Computed values

At the HSE06 hybrid DFT level, Mg on B's site next to O on N's site in h-BN in P63/mmc (at the measured lattice, charge +1, spin 1/2, about Cs symmetry, nucleus: B with 3 N at 1.44 to 1.45 Å, 3.76 Å from the atom with the most spin, mean of 2 alike) (remark: in a test radical the isotropic part was over 25% off the all-electron value) shows an A(¹¹B) principal value (smallest in magnitude) of 2.59 MHz, a principal ¹¹B hyperfine coupling constant with the second-largest absolute value of 2.86 MHz, a ¹¹B principal hyperfine component A_zz (largest in magnitude) of 5.17 MHz and a core spin-polarisation contribution to the ¹¹B Fermi contact term of -0.26 MHz.